At the r²SCAN level, ZnBeSe2 [P-4m2, No. 115] (+2% strain along the [001] axis, no transverse cell relaxation) shows a ⟨dNN⟩ of 2.325 Å, a shortest Zn–neighbor distance in the first coordination shell of 2.446 Å and a maximum first-shell Zn–neighbour separation r_max of 2.446 Å.

At the r²SCAN level, ordered OsSi0.75Ge0.25 [R3, No. 146] (in the unit cell of V4Si3Ge) shows a ⟨dNN⟩ of 2.380 Å and an average distance from the Os site to its 13 nearest neighbors of 2.716 Å.